Simulation summary

According to DFT-r2SCAN, AlHfTe (No. 129) has a modulus of rigidity of 49 GPa and a Young modulus of 124 GPa.
At the DFT-r2SCAN level, a neutral missing Fe atom (v_Fe) in Fe₃₅Ga₂Al₇Si₂₆ (No. 148) shows a net moment change per monovacancy (ΔM_vac) of 0.00 μ_B.
At the HSE06+D3 level, As2OS2 (P21/c) shows a magnetic moment per atom of 0.0 μB/atom.
According to DFT-r2SCAN, Sr₁₂BiV₇O₃₂ (No. 1) has a theoretical density of 4.71 g/cm³, a decomposition energy (negative if stable) of 22 meV/atom and a cohesion energy of 5.81 eV atom⁻¹.
According to r2SCAN+rVV10, a (0001)-oriented surface of AcO (No. 156) has a γ_surf of 0.3 J/m^2.
According to DFT-r2SCAN, GdLuAl2O6 (Pmn21) has a theoretical density of 7.88 g/cm³, a decomposition energy (negative if stable) of 11 meV/atom and a cohesion energy of 6.84 eV atom⁻¹.
According to DFT-r2SCAN, Ta10NbPd (P4/mmm) has a surface energy of the most stable facet and termination of 2.01 J/m^2.
According to DFT-r2SCAN, Ti7RuRh5Hg2 (I4mm) (remark: the magnetic order is undecided) has a magnetic moment per atom of 0.1 μB/atom.
At the DFT-HSE06 level, SiSe (No. 14) shows a calculated bandgap of 1.0 eV.
According to DFT-r2SCAN, a (0001)-oriented surface of BaPtSb (No. 187) has a γ_surf of 0.8 J/m^2.
At the DFT-r2SCAN level, TiSi₅O₁₂ (No. 5) shows a K0 of 34 GPa.
According to DFT-r2SCAN, K2Sc6Se6S3 (P-31m) has a volume per atom of 24 Å³/atom.
At the DFT-HSE06 level, CuAlTe₂ (No. 14) shows a calculated bandgap of 0.9 eV. As measured, CuAlTe2 (I-42d) has a band gap of 2.06 eV (approximate).
According to r2SCAN+U, Ba₃CaLa₂Fe₆O₁₆ (No. 99) has a modulus of rigidity of 72 GPa and a Young modulus of 184 GPa.
According to DFT-r2SCAN, a (001)-oriented surface of Cu₄Al₃ (No. 63) has a γ_surf of 1.2 J/m^2.
According to DFT-r2SCAN, a (201)-oriented surface of Mo₆ZnP (No. 200) has a γ_surf of 2.6 J/m^2.
According to optB86b-vdW, CuZnSe2 (R3m) has a magnetic moment per atom of 0.0 μB/atom.
At the DFT-r2SCAN level, Fe3Si (P63/mmc) shows a theoretical density of 7.09 g/cm³, a decomposition energy (negative if stable) of 60 meV/atom, a cohesion energy of 4.82 eV atom⁻¹ and a DOS at the Fermi level of 0.56 per eV per atom. When Fe3Si (Fm-3m) is measured, the density is 7.191 g/cm³ (single crystal, 293 K).
According to the study of doping limits (r2SCAN+rVV10, against HSE06's band edges), CsCdZn₃Ga₃Al₂Te₃Se₉ (No. 1) has an n-type doping limit below the CBM of 0.96 eV, an EF − EV at the p-type doping limit of 0.97 eV and a doping limit (lesser of n-type and p-type) of 0.96 eV.
At the DFT-HSE06 level, CaAu₂HfO₄ (No. 15) shows a calculated bandgap of 3.3 eV.
At the r2SCAN+rVV10 level, Tl₇RuP₈O₁₆F₁₆ (No. 12) shows a calculated bandgap of 0.6 eV.
According to DFT-r2SCAN, Sr₄Ta₂O₉ (No. 165) has a magnetic moment per atom of 0.0 μB/atom.
According to r2SCAN+rVV10, a (112)-oriented surface of NaLiSb₂Se₄ (No. 74) has a γ_surf of 0.4 J/m^2.
According to DFT-r2SCAN, NaMgAlH₆ (No. 163) has a modulus of rigidity of 20 GPa and a Young modulus of 50 GPa.
At the DFT-r2SCAN level, La3SmNi4 (P3m1) shows a K0 of 41 GPa.
According to DFT-PBEsol, NiHfO₃ (No. 161) has a theoretical density of 8.66 g/cm³ and a decomposition energy (negative if stable) of 167 meV/atom.
At the DFT-r2SCAN level, BeB12H12 (P42/m) shows a modulus of rigidity of 16 GPa and a Young modulus of 41 GPa.
According to r2SCAN+rVV10, (AsH₃)(H₂S)₇(As₄S₄)₄ (No. 1) has a highest hole effective mass in any crystal direction of 6.15 m0, a VB1–VB2 splitting at the VBM of 0.33 eV, a smallest separation ΔE_min to the next band for near-edge hole states of 0.01 eV and an energy separation between the VBM and the opposite-spin valence band edge of 0.00 eV.
According to a hydrogen-like model (on r2SCAN's band mass), substitutional Cl on the S site (Cl_S) in LiHoS₂ (No. 166) (remark: a hydrogen-like estimate; 4f levels left out) has a HSE06-calculated depth ΔE of the deepest defect level from the closer of Ec and Ev of 0.02 eV and a dopant donor ionisation energy from the conduction-band edge calculated with HSE06 of 0.02 eV.
According to HSEsol, 3R-CuScO₂ has a ΔHf of -2.6 eV atom⁻¹.
At the r2SCAN+D4 level, BiGeSe₂I (No. 186) shows a K0 of 26 GPa.
At the DFT-r2SCAN level, CeOs₂B₂ (No. 70) shows a volume per atom of 15 Å³/atom.